DFT results

When the reaction N-H* + Ru(EtCp)2 → N-Ru(EtCp)* + EtCpH (Ru(EtCp)2 = bis(ethylcyclopentadienyl)ruthenium) on amorphous Si3N4 with 4.3 NH2 and 4.3 NH per nm² (1.16 nm² cell, gas at 10 Pa) is calculated with transition-state theory on rev-vdW-DF2//r2SCAN+rVV10 (remark: this method missed its lab check on sticking probabilities; a higher saddle may lie on the way; a lower path may exist; crowded by its periodic images; its edge-sharing tetrahedra may be unusually reactive; one patch of a glass that a learned potential made; the slab has a lower form), the base-10 logarithm of the per-site net rate in s⁻¹ at 150 °C, assuming no competing reactions is -20.1, the base-10 logarithm of the per-site net rate in s⁻¹ at 250 °C, assuming no competing reactions is -16.5, the base-10 logarithm of the per-site net rate in s⁻¹ at 350 °C, assuming no competing reactions is -14.1 and the base-10 logarithm of the per-site net rate in s⁻¹ at 450 °C, assuming no competing reactions is -12.3.

We ran transition-state theory on ωB97M-V//r2SCAN+rVV10 on the reaction O-H* + Hf(NMe2)4 → O-Hf(NMe2)3* + HNMe2 (Hf(NMe2)4 = tetrakis(dimethylamido)hafnium) at a full inhibitor layer of butylphosphonic acid (bound by BuPO3H2 + OH* → PC4H10O3* + H2O; 0.7 per nm²) on methyl-terminated amorphous SiO2 with residual OH (2.8 Si-CH3 and 1.4 OH per nm²), a model of SiOCH (1.45 nm² cell, gas at 10 Pa) (remark: not checked against measurements; from a constrained structure, not a true saddle; one patch of a glass that a learned potential made; the slab may have a lower form; the top may be a constrained point on the way into the layer; with estimated vibrations) and found that its base-10 logarithm of the per-site net rate in s⁻¹ at 150 °C, assuming no competing reactions is -2.5, its base-10 logarithm of the per-site net rate in s⁻¹ at 250 °C, assuming no competing reactions is -3.0 and its base-10 logarithm of the per-site net rate in s⁻¹ at 350 °C, assuming no competing reactions is -3.4.

We ran transition-state theory on HSE06-D3(BJ)//r2SCAN+rVV10 on the reaction F* + aniline → NHPh* + HF on F-terminated amorphous Al2O3 (7.2 F nm⁻²) (1.11 nm² cell, gas at 10 Pa) (remark: r2SCAN+rVV10 missed its lab check on sticking probabilities; includes a rearrangement of the surface; one patch of a glass that a learned potential made; the slab has a lower form) and found that its base-10 logarithm of the per-site net rate in s⁻¹ at 150 °C, assuming no competing reactions is -13.0, its base-10 logarithm of the per-site net rate in s⁻¹ at 250 °C, assuming no competing reactions is -7.9, its base-10 logarithm of the per-site net rate in s⁻¹ at 350 °C, assuming no competing reactions is -4.5 and its base-10 logarithm of the per-site net rate in s⁻¹ at 450 °C, assuming no competing reactions is -2.4.

We ran transition-state theory on optB88-vdW//r2SCAN+rVV10 on the reaction MoF6 → MoF5* + F* (with one of the surface's O pulled off it and onto the Mo in the product's settled form) on F-terminated amorphous HfO2 (6.7 F nm⁻²) (1.19 nm² cell, gas at 10 Pa) (remark: r2SCAN+rVV10 missed its lab check on sticking probabilities; includes a rearrangement of the surface; one patch of a glass that a learned potential made; the product can fall back, so it assumes a further step that takes 1 s; the slab has a lower form) and found that its base-10 logarithm of the per-site net rate in s⁻¹ at 150 °C, assuming no competing reactions is 4.2, its base-10 logarithm of the per-site net rate in s⁻¹ at 250 °C, assuming no competing reactions is 4.2, its base-10 logarithm of the per-site net rate in s⁻¹ at 350 °C, assuming no competing reactions is 3.6 and its base-10 logarithm of the per-site net rate in s⁻¹ at 450 °C, assuming no competing reactions is 1.5.

When the reaction [C2H3O2]* + Mo(CO)6 → [C2H3O2]Mo(CO)5* + CO at a full inhibitor layer of acetic acid (bound by AcOH → C2H3O2* + ½ H2; 7.4 per nm²), less one molecule per cell, on clean (110) facet of W (1.48 nm² cell, gas at 10 Pa) is calculated with transition-state theory on rev-vdW-DF2//r2SCAN+rVV10 (remark: not checked against measurements; a lower path may exist; with estimated vibrations), the base-10 logarithm of the per-site net rate in s⁻¹ at 150 °C, assuming no competing reactions is -23.8, the base-10 logarithm of the per-site net rate in s⁻¹ at 250 °C, assuming no competing reactions is -19.7 and the base-10 logarithm of the per-site net rate in s⁻¹ at 350 °C, assuming no competing reactions is -17.0.

We ran transition-state theory on optB88-vdW//r2SCAN+rVV10 on the reaction MoCl5 → MoCl4* + Cl* at a full inhibitor layer of butanal (bound by butanal → C4H7O* + ½ H2; 5.6 per nm²), less one molecule per cell, on clean TiN(100) (1.78 nm² cell, gas at 10 Pa) (remark: not checked against measurements; a product has no bond to the surface, and might desorb; from a constrained structure, not a true saddle; its electronic state is in doubt; the adsorbed precursor is ionized, so this holds only at about one per cell; the product can fall back, so it assumes a further step that takes 1 s; with estimated vibrations) and found that its base-10 logarithm of the per-site net rate in s⁻¹ at 250 °C, assuming no competing reactions is 2.0, its base-10 logarithm of the per-site net rate in s⁻¹ at 400 °C, assuming no competing reactions is -0.2 and its base-10 logarithm of the per-site net rate in s⁻¹ at 550 °C, assuming no competing reactions is -2.8.

When the reaction Ta(NMe2)5 → C10H29N5Ta* + H* (by C-H scission; Ta(NMe2)5 = pentakis(dimethylamido)tantalum) at a full inhibitor layer of acetylacetone (enol) (bound by Hacac → C5H7O2* + ½ H2; 2.7 per nm²) on clean (111) facet of Cu (1.48 nm² cell, gas at 10 Pa) is calculated with transition-state theory on optB88-vdW//r2SCAN+rVV10 (remark: not checked against measurements; a product has no bond to the surface, and might desorb; an unconfirmed saddle; assumes that the H is carried off; the inhibitors move aside, over an unknown barrier; with estimated vibrations), the base-10 logarithm of the per-site net rate in s⁻¹ at 150 °C, assuming no competing reactions is -7.0, the base-10 logarithm of the per-site net rate in s⁻¹ at 250 °C, assuming no competing reactions is -6.0 and the base-10 logarithm of the per-site net rate in s⁻¹ at 350 °C, assuming no competing reactions is -5.3.

We ran transition-state theory on r2SCAN+rVV10 on the reaction [C4H9S]* + CoCp(CO)2 → [C4H9S]Co(C5H5)(CO)* + CO (CoCp(CO)2 = dicarbonyl(cyclopentadienyl)cobalt) at a full inhibitor layer of butanethiol (bound by BuSH → C4H9S* + ½ H2; 5.7 per nm²), less one molecule per cell, on clean (0001) facet of Ru (1.57 nm² cell, gas at 10 Pa) (remark: not checked against measurements; a spectator ligand has slipped on or left its metal; from a constrained structure, not a true saddle; other bonds change too; the top may be a constrained point on the way into the layer; with estimated vibrations) and found that its base-10 logarithm of the per-site net rate in s⁻¹ at 150 °C, assuming no competing reactions is -7.5, its base-10 logarithm of the per-site net rate in s⁻¹ at 250 °C, assuming no competing reactions is -6.3 and its base-10 logarithm of the per-site net rate in s⁻¹ at 350 °C, assuming no competing reactions is -5.4.

When the reaction O-[C6H11]* + Hf(NMe2)4 → O-Hf(NMe2)3* + [C6H11]NMe2 (Hf(NMe2)4 = tetrakis(dimethylamido)hafnium) at a full inhibitor layer of 3-hexyne (bound by hexyne + H* → C6H11*; 2.8 per nm²) on Cu2O(100) with 5.6×10¹⁴ cm⁻² bridging OH (copper native oxide model) (1.43 nm² cell, gas at 10 Pa) is calculated with transition-state theory on HSE06-D3(BJ)//r2SCAN+rVV10 (remark: not checked against measurements; a higher saddle may lie on the way; from a constrained structure, not a true saddle; with estimated vibrations), the base-10 logarithm of the per-site net rate in s⁻¹ at 150 °C, assuming no competing reactions is -41.4, the base-10 logarithm of the per-site net rate in s⁻¹ at 250 °C, assuming no competing reactions is -34.5 and the base-10 logarithm of the per-site net rate in s⁻¹ at 350 °C, assuming no competing reactions is -29.8.

When the reaction C4H9S* → C4H9* + S* at a full inhibitor layer of butanethiol (bound by BuSH → C4H9S* + ½ H2; 5.9 per nm²) on bare Mo(110) (1.54 nm² cell) is calculated with transition-state theory on r2SCAN+rVV10 (remark: this method missed its lab check on layers' densities and losses; a structure isn't fully relaxed; the loss may only thin the layer; the product can fall back, so it assumes a further step that takes 1 s; the products may lie far above their lowest places), the base-10 logarithm of the per-site net rate in s⁻¹ at 150 °C, assuming no competing reactions is -0.2, the base-10 logarithm of the per-site net rate in s⁻¹ at 250 °C, assuming no competing reactions is -0.1, the base-10 logarithm of the per-site net rate in s⁻¹ at 350 °C, assuming no competing reactions is -0.1 and the base-10 logarithm of the per-site net rate in s⁻¹ at 450 °C, assuming no competing reactions is -0.1.

When the reaction Ru(EtCp)(NC4H4) → RuC11H13N(H)* (in which the surface's O-H bond parts, with what it took from the surface in brackets; Ru(EtCp)(NC4H4) = (ethylcyclopentadienyl)(pyrrolyl)ruthenium) on amorphous Ta2O5 with 4.7 OH/nm² (1.27 nm² cell, gas at 10 Pa) is calculated with transition-state theory on r2SCAN+rVV10 (remark: this method missed its lab check on sticking probabilities; no saddle was found; one patch of a glass that a learned potential made; the path is probably at a poor site; the product can fall back, so it assumes a further step that takes 1 s; the slab has a lower form), the base-10 logarithm of the per-site net rate in s⁻¹ at 150 °C, assuming no competing reactions is -3.0, the base-10 logarithm of the per-site net rate in s⁻¹ at 250 °C, assuming no competing reactions is -2.6, the base-10 logarithm of the per-site net rate in s⁻¹ at 350 °C, assuming no competing reactions is -2.5 and the base-10 logarithm of the per-site net rate in s⁻¹ at 450 °C, assuming no competing reactions is -3.9.

We ran transition-state theory on rev-vdW-DF2//r2SCAN+rVV10 on the reaction O-H* + Ru(EtCp)(dmpd) → O-Ru(dmpd)* + EtCpH (Ru(EtCp)(dmpd) = (2,4-dimethylpentadienyl)(ethylcyclopentadienyl)ruthenium) on amorphous TiO2 with 4.1 OH/nm² (1.46 nm² cell, gas at 10 Pa) (remark: this method missed its lab check on sticking probabilities; one patch of a glass that a learned potential made; the product can fall back, so it assumes a further step that takes 1 s; with estimated vibrations) and found that its base-10 logarithm of the per-site net rate in s⁻¹ at 150 °C, assuming no competing reactions is -10.4, its base-10 logarithm of the per-site net rate in s⁻¹ at 250 °C, assuming no competing reactions is -10.1, its base-10 logarithm of the per-site net rate in s⁻¹ at 350 °C, assuming no competing reactions is -8.5 and its base-10 logarithm of the per-site net rate in s⁻¹ at 450 °C, assuming no competing reactions is -7.3.